DFT results

K2NaMoF6 [No. 225] by a test of r2SCAN's magnetic order (no splitting calculated) => mean altermagnetic splitting in HSE06 0.000 eV
Mn2FeCl6 [No. 136] by a study of an altermagnet's splitting in HSE06 (with r2SCAN+U's k-mesh correction) (remark: from a coarse k-mesh) => mean altermagnetic splitting in HSE06 0.093 eV